Na$_2$NiCl$_4$ (space group I4$_1$/amd), (001) in-plane biaxial strain of +3%
functional: GGA-PBEsol
remark: doubtful
degree of spin polarisation around E$_F$: -99.57 %

rocksalt NiO, (001) in-plane biaxial strain of -1.2%
functional: GGA-PBE
remark: not the ground state
degree of spin polarisation around E$_F$: -4.45 %
⟨σ$_∥$⟩ (tension positive): -1.921 GPa

Mn2NBr (space group R-3m)
functional: GGA-PBE
remark: not the ground state; doubtful
degree of spin polarisation around E$_F$: 7.33 %

Mo2TiVO8 (space group Pmmm)
functional: GGA-PBE
degree of spin polarisation around E$_F$: 39.92 %
maximum site-projected spin moment: 1.185 μ_B

Lu$_2$MoN$_2$O$_2$ (space group P$\bar{6}$m2)
functional: SCAN
remark: doubtful
degree of spin polarisation around E$_F$: -41.14 %

Pb$_2$BiVO$_6$ (space group P4/mmm), at a pressure of 6 GPa
functional: GGA-PBEsol
remark: not the ground state
degree of spin polarisation around E$_F$: 76.70 %
maximum site-projected spin moment: 0.749 μ_B

ordered Hf$_{0.5}$Ti$_{0.5}$Mo$_{0.5}$W$_{0.5}$O$_4$ (space group Pmmm), (100) in-plane biaxial strain of +1%
functional: GGA-PBE
degree of spin polarisation around E$_F$: 31.78 %
maximum site-projected spin moment: 1.339 μ_B
E$_{strained}$ − E$_{unstrained}$: 2.417 meV/atom
⟨σ$_∥$⟩ (tension positive): 3.317 GPa

CsCl-type TiCo
functional: TPSS
remark: doubtful
degree of spin polarisation around E$_F$: 67.76 %